Calculated properties

amorphous Hf0.64Al0.36O0.781N0.693 | r2SCAN (remark: a learned potential made the glass) | static dielectric constant 19.4
amorphous Si0.58Al0.42O1.347N0.296 | r2SCAN (remark: a learned potential made the glass) | static dielectric constant 6.16
amorphous Sb27Ge7Te66 | r2SCAN+rVV10 (remark: a learned potential made the glass) | density 5.782 g/cm³ | Young's modulus 19.8 GPa | mean coordination 2.66 | mean bond length 2.864 Å | formation energy 0.0245 eV/atom
amorphous 71HfO2-29Al2O3 (mol%) | r2SCAN with HSE06's shift (remark: a learned potential made the glass) | calculated Tauc gap 5.68 eV | refractive index at 633 nm 1.950
amorphous Hf0.42Al0.29Zr0.2La0.09O1.479N0.221 | r2SCAN (remark: a learned potential made the glass) | static dielectric constant 17.7
amorphous 33.8Ta2O5-49.6HfO2-16.5Al2O3 (mol%) | r2SCAN (remark: a learned potential made the glass) | static dielectric constant 16.0
amorphous 71HfO2-29Sc2O3 (mol%) | r2SCAN+rVV10 (remark: a learned potential made the glass) | density 7.289 g/cm³ | Young's modulus 156 GPa | mean coordination of the cations 6.23 | mean bond length 2.110 Å | formation energy -3.77 eV/atom
amorphous 25Al2O3-41.2MgO-33.8HfO2 (mol%) | r2SCAN (remark: a learned potential made the glass) | static dielectric constant 12.6
amorphous 81.8TiO2-10.5Ta2O5-7.7BaO (mol%) | r2SCAN (remark: a learned potential made the glass) | static dielectric constant 30.9
amorphous 59Al2O3-41Sc2O3 (mol%) | r2SCAN+rVV10 (remark: a learned potential made the glass) | density 3.475 g/cm³ | Young's modulus 149 GPa | mean coordination of the cations 5.16 | mean bond length 1.954 Å | formation energy -3.46 eV/atom
amorphous Si64B18Al13La5 oxide | r2SCAN with HSE06's shift (remark: a learned potential made the glass) | refractive index at 633 nm 1.485
amorphous Ge22Se72S6 | r2SCAN+rVV10 (remark: a learned potential made the glass) | density 4.025 g/cm³ | Young's modulus 12.3 GPa | mean coordination 2.44 | mean bond length 2.359 Å | formation energy -0.123 eV/atom